{"formula": "cubic MnNi2", "sg": "Fd-3m, No. 227", "xc": "PBEsol", "remark": "not the ground state", "magnetic moment per atom [μB per atom]": 1.6}
{"formula": "trigonal Zn5CdTe6", "sg": "P31m, No. 157", "xc": "HSE06", "theoretical smallest direct gap [eV]": 2.075}
{"formula": "cubic TiRh4Pt", "sg": "F-43m, No. 216", "xc": "HSE06", "mean density of states in a window of roughly ±0.2 eV centred on E_F [states/eV per atom]": 0.816}
{"formula": "FeSi-type RuGe", "case": "+0.75% (111) biaxial strain", "experimental value": "unstrained RuGe (FeSi type, P213): a = 4.846 Å (x-ray diffraction)", "xc": "r²SCAN", "lattice constant a [Å]": 4.871, "ρ [g cm⁻³]": 9.982, "mean nearest-neighbour (NN) spacing [Å]": 2.452, "min. Ru–1NN distance [Å]": 2.440, "longest Ru–neighbour distance in the first coordination sphere [Å]": 2.995, "strain component in the direction normal to (111) [%]": -0.441}
{"formula": "Nb2IrPd", "sg": "P4/mmm", "xc": "PBEsol", "electrical resistivity at 300 K [uOhm cm]": 18}
{"formula": "orthorhombic Ag2GeTe2S", "sg": "Cmc21, No. 36", "xc": "HSE06", "E_f [eV per atom]": -0.2}
{"formula": "monoclinic CsI2", "sg": "C2/m, No. 12", "xc": "GLLB-SC", "theoretical band-gap energy [eV]": 2.8}
{"formula": "orthorhombic B4P3Sb", "sg": "Amm2, No. 38", "xc": "HSEsol", "theoretical band-gap energy [eV]": 1.0}
{"formula": "orthorhombic ordered ZrTa0.5Nb0.5Ge", "sg": "Immm, No. 71", "case": "-3% (001) biaxial strain", "xc": "HISS", "cell volume per atom [Å3/atom]": 18}
{"formula": "tetragonal Rh5Al", "sg": "P4/mmm, No. 123", "xc": "LDA", "mean density of states in a window of roughly ±0.2 eV centred on E_F [states/eV per atom]": 1.044}
{"formula": "orthorhombic ordered Hf0.5Ti0.5N", "sg": "Pmma, No. 51", "xc": "PET-OMAD-S (machine-learned potential)", "lowest q = 0 optical phonon frequency ν_opt (minus sign if imaginary) [cm-1]": 147.3}
{"formula": "cubic Y6InBiC2", "sg": "Fm-3m, No. 225", "xc": "HSE12", "K_0 [GPa]": 84}